First-principles data

DFT-PBEsol gives F diffusion along the coincidence interface of Rh(111) with bcc Ta(110) (domain matching at 6:5 surface unit cells, 19.5° twist, Ta carrying strains of -0.4% and -2.4%) (remark: the same calculation in r2SCAN missed its lab check; an idealized interface; metastable, as the host can rebuild around the defect) an energy of the pair of substitutional F and a vacancy on Rh sites above the most stable state of F there of 0.73 eV.